Computed values

## amorphous InGaZnO4 of low density (5.53 g/cm³), O atom (bonded to 4 In; 3.64 Å from the defect) at interstitial H (charge +1; as a hydroxyl; nearest metals Ga at 2.4 Å, Ga at 2.5 Å, In at 2.7 Å, Ga at 2.8 Å and In at 3.5 Å)
r²SCAN results
remark: such values missed their lab check; a learned potential made the glass
quadrupole coupling C_Q of ¹⁷O: 1.14 MHz
field-gradient asymmetry η: 0.51